DFT results

crystal & system & method & remark & energy cost of removal at the easiest site found, with any ligands abstracted from the surface [eV] \\
\hline
H/4H-SiC(11$\bar{2}$0) at 14.9 H per nm², starting from the bare surface & removal of one surface atom as SiH4(g), 1.07 nm² cell & rev-vdW-DF2//r2SCAN+rVV10 & not checked against measurements; an upper bound & 7.10 \\